{"compound": "RuO3", "space_group": "P6_322", "system": "(11-20) surface plane, 7.1 Å thick film", "method": "HSE", "average DOS within approximately ±0.2 eV of the Fermi level [states/eV per atom]": 0.288}
{"compound": "AuCu3Al2", "space_group": "I4_1/amd", "system": "(001) surface plane, 11.5 Å thick film", "method": "r²SCAN", "remark": "doubtful", "average DOS within approximately ±0.2 eV of the Fermi level [states/eV per atom]": 0.374}
{"compound": "CaNi4Sb2", "space_group": "I4/mcm", "system": "(100) surface plane, 7.6 Å thick film", "method": "r²SCAN", "average DOS within approximately ±0.2 eV of the Fermi level [states/eV per atom]": 0.773}
{"compound": "TiAuAl", "space_group": "P6_3/mmc", "system": "(11-20) surface plane, 4.4 Å thick film", "method": "r²SCAN", "average DOS within approximately ±0.2 eV of the Fermi level [states/eV per atom]": 1.129}